Compound  Space group  Theory  Remark  Bulk over shear modulus  Longitudinal sound speed [km/s]  Transverse sound speed [km/s]  Mean sound speed [km/s]  Debye temperature [K]  Minimum lattice thermal conductivity [W/(m K)]
Al2ZnAu4Y  R-3m  r2SCAN  metallic, and in good metals electrons carry most of the heat  3.29  3.72  1.73  1.95  221  0.58